DFT results

We ran SevenNet-l3i5 (machine-learned potential) on the (110) surface of NbPd2 [I4/mmm] (11.8 Å film) and found that its surface energy is 1.23 J/m2.

When a (110)-oriented surface of tetragonal Y5Bi4Se [I4/m, No. 87] (thickness t = 13.7 Å) is calculated with r2SCAN meta-GGA, the surface energy is 0.83 J/m2.